| crystal | space group | system | theory | γ<sub>surf</sub> [J/m2] | experiment |
|---|---|---|---|---|---|
| Mo | Im-3m | (001) surface, 11.0 Å film | DFT (PBEsol) | 3.6 | Mo (bcc, Im-3m): mean surface energy 2.2 J/m² |
| LaGeSn(100) surface | I-4m2, no. 119 | 8.7 Å film | PET-OMat-S (machine-learned potential) | 0.6 | - |